Calculated properties

We ran PW91 on trigonal ordered MnS0.5Se0.5 (P3m1) (remark: not the ground state) and found that its energy of formation is -0.40 eV/atom.

We ran DFT-LDA on tetragonal ordered Cs0.6K0.4Cl (P4/mmm) (remark: doubtful: it includes the strain energy of another functional's geometry) and found that its energy of formation is -2.08 eV/atom.